Within PBEsol, a (001)-oriented Co₂Fe₂Mn surface (space group C2/m) (slab thickness = 13.3 Å) is found to have a vacuum work function of 4.43 eV.
Within PBEsol, a (111) thin film of Au (thickness ≈ 12 Å, Ni substituted for the outermost Au) is found to have a vacuum work function of 4.93 eV.